First-principles data

Bi2 Ga2 Sn1 (space group I4/mmm) was studied in DFT (r2SCAN), where its DOS within ~0.4 eV of E_F equals 0.503 states/eV per atom.
Cr1 Fe1 Ni6 (space group P4/mmm) was studied in GAM, where its DOS within ~0.4 eV of E_F equals 1.108 states/eV per atom, its spin polarization P close to the Fermi level equals 2.73 % and its maximum atom-resolved spin moment equals 3.090 μB.